Calculations on Au (space group Fm-3m) with LDA yield a bulk modulus B of 191 GPa. Experiment gives Au (Fm-3m) a bulk modulus of 171 GPa (fcc, 298 K, from elastic constants). Calculations on Sc7AlN8 (space group C2/m) with PET-OMat-S (machine-learned potential) yield a bulk modulus B of 196 GPa.